DFT results

We ran HISS on the (100) surface plane of zirconium zinc nitride Zr2ZnN (space group Cmcm) (8.1 Å slab) and found that its work function is 3.08 eV.
We ran vdW-DF-cx on ZrTaC2 (space group P4/nmm) and found that its density of states within about 0.2 eV of the Fermi level is 0.244 states/eV per atom.